## Sb1 Sn1 Te1 (P-3m1)
r²SCAN+rVV10 results
ΔEf: 0.0 eV/atom

## B1 W2 (Cmcm)
r2SCAN results
ΔEf: -0.2 eV/atom
measured: B1 W2 (I4/mcm): formation enthalpy = -87 kJ/mol (single crystal)

## Ge1 S1 Se1 Sr1 (P21)
r²SCAN+rVV10 results
ΔEf: -1.4 eV/atom

## Ca1 H2 Pd2 (Immm)
r2SCAN results
ΔEf: -0.4 eV/atom

## RaAgAu (I41md)
r2SCAN results
ΔEf: -0.5 eV/atom

## ordered Mg0.25Cd0.75Se (I-42m)
rev-vdW-DF2 results
ΔEf: -0.7 eV/atom

## Hg1 I2 (P-3m1)
r²SCAN+rVV10 results
ΔEf: -0.3 eV/atom
measured: Hg1 I2 (red α, tetragonal, P42/nmc): formation enthalpy = -105.4 kJ/mol

## O4 S2 Zn1 (C2/c)
r²SCAN+rVV10 results
ΔEf: -1.2 eV/atom

## Li2(NH3)CN2 (P1)
r²SCAN+D4 results
ΔEf: -0.6 eV/atom

## Hf1 O4 Sn1 (P21212)
HSE06 results
ΔEf: -2.6 eV/atom

## B2 O6 Te1 (R-3)
r²SCAN+rVV10 results
ΔEf: -1.8 eV/atom

## Cl6 Na1 Nb1 (R3)
r²SCAN+rVV10 results
ΔEf: -1.7 eV/atom

## S4 Sb1 Sn2 Tl1 (Cm)
r2SCAN results
ΔEf: -0.4 eV/atom

## Cs2KAlCl6 (Fm-3m)
r²SCAN+rVV10 results
ΔEf: -2.2 eV/atom

## YSe2S (Cmcm)
r²SCAN+rVV10 results
ΔEf: -1.5 eV/atom

## Cl6 Na2 Pd1 (R-3)
r²SCAN+rVV10 results
ΔEf: -1.3 eV/atom